wurtzite AlN in P63mc, S on N's site next to S on N's site, charge -1, spin 1/2, about Cs symmetry, nucleus: Al with 4 N at 1.86 to 1.89 Å, 4.96 Å from the atom with the most spin, mean of 2 alike / DD-PBE0 on HSE06 geometries (remark: the isotropic part lacks core polarization) / isotropic ²⁷Al hyperfine coupling a 33.1 MHz / axial ²⁷Al hyperfine coupling b (A∥ = a + 2b) 1.50 MHz
sapphire (aluminum oxide), substitutional Ca on the Al site next to substitutional F on the O site (Ca_{Al}–F_{O}), charge +1, spin 1/2, about C1 symmetry, nucleus: Al with 6 O at 1.83 to 1.98 Å, 3.28 Å from the atom with the most spin / r²SCAN on HSE06 geometries (remark: the isotropic part lacks core polarization) / isotropic ²⁷Al hyperfine coupling a -11.2 MHz / axial ²⁷Al hyperfine coupling b (A∥ = a + 2b) 0.80 MHz